Simulation summary

K3NaBe2F8 [P-3m1] / r2SCAN / C11: 72.4 GPa / C12: 23.1 GPa / C13: 19.0 GPa / C33: 85.5 GPa / C44: 19.1 GPa / C14: -6.1 GPa
intermetallic La2Y2Co [C2/m] / r2SCAN / average Bader charge of La: 0.55 e / average Bader charge of Y: 0.54 e / average Bader charge of Co: -2.18 e
Ni6SbTe2 [I4mm] / r2SCAN / ΔEf: -0.1 eV atom⁻¹
Y3NiIn3Si2 (yttrium nickel indium silicide) [P-62m] / r2SCAN / resistivity × MFP, worst axis: 28.9 ×10⁻¹⁶ Ω m²
CaMgSnAs2 (calcium magnesium tin arsenide) [Cmc2_1] / r2SCAN+rVV10 / ΔEf: -0.8 eV atom⁻¹
intermetallic Sc3Pt2Ga [P4/mmm] / r2SCAN / bandgap calculated with spin–orbit coupling (SOC): 0.00 eV
intermetallic La2Rh3IrGa4 [P-4m2] / r2SCAN / bulk modulus K: 129 GPa
14H-SiC / r2SCAN / ∂Eg/∂p: -0.6 meV/GPa / theoretical dE_g/d ln V: 0.14 eV / theoretical V(∂Eg^dir/∂V): -0.08 eV / bulk modulus (K): 228 GPa [experiment: SiC (3C, F-43m): pressure slope of the gap -3.4 meV/GPa (indirect gap, linear coefficient, optical absorption); SiC (cubic, F-43m): bulk modulus 210 GPa (polycrystal, 293 K)]